DFT results

| formula | system | method | remark | adsorption energy (negative if bound) [eV] |
|---|---|---|---|---|
| SiH$_{4}$ on α-cristobalite SiO$_{2}$ (101) with 4.9 Si-H groups per square nanometre | molecularly adsorbed at 0.61 per nm² | CCSD(T)-corrected RPA+rSE//r2SCAN+rVV10 | not checked against measurements | -0.16 |
| NF$_{3}$/NiAl(110), clean surface | molecularly adsorbed at 1.08 per nm² | r2SCAN+rVV10 | this method missed its lab check; at best metastable, as a reacted form is lower in r2SCAN+rVV10 | -0.17 |